First-principles data

According to r2SCAN, the (001) surface of Na2LaGe4 in Immm has a γ<sub>surf</sub> of 0.24 J/m².
According to r2SCAN, the (101) surface of RuSe2 in Pnnm has a γ<sub>surf</sub> of 0.88 J/m².
According to r2SCAN, a (100) slab of BaPt<sub>2</sub>P<sub>3</sub> in No. 14 has a γ<sub>surf</sub> of 1.02 J/m².
At the r2SCAN+rVV10 level, the (100) surface of Ag2SiTe2Se in Imm2 shows a γ<sub>surf</sub> of 0.22 J/m².